Simulation summary

r2SCAN+rVV10 predicts that intermetallic BaPd2Cd3 (space group P6/mmm, #191) has a volumetric mass density of 8.35 g/cm³, a formation energy ΔEcp relative to the most competing phases of 43 meV per atom, a cohesive energy per atom of 2.98 eV atom⁻¹ and a D(EF) of 0.59 per eV per atom.

r2SCANh gives NaAg7Ga8Se8S8 (space group P1, #1) a magnetic moment of 0.00 μB/atom.